Calculated properties

compound & space group & case & theory & remark & result \\
\hline
PF$_2$O adsorbate on Rh(111) & - & - & rev-vdW-DF2 & - & closest O(ads)–Rh(surf) contact 2.13 Å; closest P(ads)–Rh(surf) contact 2.20 Å; internal O-P bond length of the adsorbate 1.54 Å; internal P-F bond length of the adsorbate 1.58 Å \\
interstitial H near the interface of HfO2/SiO2 on Si(110) & - & 0.1 Å into the amorphous SiO2 from interface 3, the second interface of SiO2 with HfO2, bonded to 1 O at charge +1, bonded to 2 Hf at charge -1 & hybrid DFT (HSE06) & one site in one model & net spin moment of the cell at charge -1 0.00 μ_B; d$_{min}$ of the H atom (bond to Hf, q = -1) 2.03 Å; IAO charge of the H atom, charge state -1 -0.35 e \\
COOH adsorbate on Ni(111) & - & - & RPBE//rev-vdW-DF2 & the same calculation in rev-vdW-DF2 missed its lab check & formation energy relative to H$_2$O(g), CH$_4$(g) and H$_2$(g) 2.29 eV \\
amorphous ZrO2 & - & reaction Zr-O + H2 → Zr-H + H-O of one molecule with one Zr-O bond, at one 2.12 Å bond picked as typical, with the attacked Zr bonded to 7 O, and the leaving O to 3 Zr at angles of 107° and 108° to the bond & PBE0-D3(BJ) on r²SCAN+rVV10 geometries & not checked against measurements; a learned potential made the glass; the search is unsure in glasses with a metal & energy of the pre-reaction complex relative to the gas-phase molecule and the bare glass 1.07 eV \\
the gas-phase dissociative ionization e⁻ + WF3Cl3 → WF2Cl3⁺ + F + 2 e⁻ & - & - & CCSD(T)//ωB97X-D3(BJ) & not checked against measurements; some of this molecule's thresholds have a large triples correction & thermochemical threshold E$_{th}$(0 K) 12.73 eV \\
cleavage of the Si–C bond in SiF$_3$-CH$_2$SiH$_3$ (model cluster for SiC or SiCO) by aqueous HF$_2$⁻ & - & associative pathway, 3 additional explicit waters, etchant concentration 1 mol/L & B3LYP-D4/C-PCM & this method missed its lab check & free energy difference at 25 °C between the two points that fix the ωB97M-V barrier (upper minus lower) 129.7 kJ mol⁻¹ \\
clean (110) surface of molybdenum & - & reaction MoO2(acac)2 → C10H13MoO6* + H* (by C-H scission; MoO2(acac)2 = bis(acetylacetonato)dioxomolybdenum) at a full inhibitor layer of butanethiol (bound by BuSH → C4H9S* + ½ H2; 5.9 per nm²), less one molecule per cell,, 1.54 nm² surface unit cell & rev-vdW-DF2//r²SCAN+rVV10 & not checked against measurements; an unconfirmed saddle & transition-state energy relative to the separated reactants 0.99 eV; E$_{TS}$ − E$_{IS}$, with the adsorbed state as initial state (IS) 1.66 eV; transition-state energy difference between the inhibited and uninhibited surfaces (inhibited − uninhibited, each at its best site) 6.82 eV \\
2H-WSe2 & P63/mmc & interstitial Ni & hybrid DFT (HSE06) & a lower state may be missing; this method missed its lab check on levels & full width at half maximum of the emission band at room temperature for electron capture at charge +1 0.23 eV \\